- SiOCH model surface of methylated a-SiO2 (2.8 Si-CH3/nm², 1.4 OH/nm²), reaction Ru(tmm)(CO)3 → Ru(tmm)(CO)2* + CO (Ru(tmm)(CO)3 = tricarbonyl(trimethylenemethane)ruthenium) at a full inhibitor layer of 1,3-dimethylimidazol-2-ylidene (bound by IMe + H* → C5H9N2*; 0.7 per nm²), 1.45 nm² slab cell, gas phase at 10 Pa: transition-state theory on r2SCAN+rVV10 (remark: not checked against measurements; an unconfirmed saddle; one patch of a glass that a learned potential made; the slab may have a lower form; with estimated vibrations) Arrhenius activation energy of the reaction from the adsorbed state (250 °C) 1.66 eV, log10 of the prefactor of the reaction from the adsorbed state in s⁻¹ (250 °C) 13.1, log10 of the rate constant of the reaction from the adsorbed state in s⁻¹ (250 °C) -2.9, log10 of the reverse rate constant in s⁻¹ (250 °C) 9.2, log10 of the reaction probability per collision (250 °C) -16.2
- β-Si3N4(0001) with 6.0 OH/nm² and 6.0 NH/nm², reaction O-H* + HfCp(OMe)3 → O-Hf(C5H5)(OMe)2* + MeOH (HfCp(OMe)3 = (cyclopentadienyl)trimethoxohafnium), 1.50 nm² slab cell, gas phase at 10 Pa: transition-state theory on HSE06-D3(BJ)//r2SCAN+rVV10 (remark: r2SCAN+rVV10 missed its lab check on sticking probabilities; the slab has a lower form) Arrhenius activation energy of the reaction from the adsorbed state (250 °C) 0.23 eV, log10 of the rate constant of the reaction from the adsorbed state in s⁻¹ (250 °C) 10.8, log10 of the reverse rate constant in s⁻¹ (250 °C) 7.2, log10 of the reaction probability per collision (250 °C) -0.3